DFT results

crystal & case & functional & remark & d$_{min}$(O_ads-Hf_surf) [Å] & maximum adsorption-induced Si–O bond length change [Å] & maximum adsorption-induced C–O bond length change [Å] \\
\hline
SiPh(OMe)3 adsorbed on amorphous HfO2 with 6.7 OH per nm² & coverage 0.42 per nm², intact & r2SCAN+rVV10 & one small patch, and a learned potential made the glass & 2.39 & 0.035 & 0.019 \\